Sc2CS (space group No. 194) / N12 (remark: doubtful: it includes the strain energy of another functional's geometry) / energy of formation: -1.18 eV/atom
tin diiodide (space group No. 12), I-site Se (SeI) (site 2 of 3), site fraction 1/18 / HSE06 / calculated widest gap near the Fermi level: 1.919 eV / calculated gap between filled and empty levels: 0.000 eV; vs measured: undoped SnI2 (C2/m): band gap = 2.4 eV